First-principles data

Within transition-state theory on rev-vdW-DF2//r²SCAN+rVV10, the reaction C (second layer) + Si (top layer) → C (top layer) + Si (second layer) (direct exchange between the top two layers; the two bonded atoms swap places directly, with no adatom or vacancy to help) on Cl-covered Si(001)-2×1, strained by +3.0% in its plane (2.51 nm² simulation cell) (remark: not checked against measurements) is found to have a log10 of the rate coefficient for crossing the barrier, in s⁻¹, at 400 °C of -4.7, a log10 of the rate coefficient for crossing the barrier, in s⁻¹, at 600 °C of -0.6, a log10 of the rate coefficient for crossing the barrier, in s⁻¹, at 800 °C of 2.0 and a log10 of the rate coefficient for crossing the barrier, in s⁻¹, at 1000 °C of 3.8.